Simulation summary

1. Er6PtBr10 (No. 2): HSE (remark: 4f levels left out) calculated min. direct gap 1.39 eV, calculated electronic band gap Eg with SOC included 1.20 eV
2. ZrNF (R-3m): r2SCAN+rVV10 calculated min. direct gap 2.43 eV
3. InAl(PO4)2 (No. 12): PBE0 calculated min. direct gap 6.14 eV, ρ 4.21 g/cm^3
4. CsIr(SO4)2 (No. 12): HSE calculated min. direct gap 3.74 eV, ρ 4.64 g/cm^3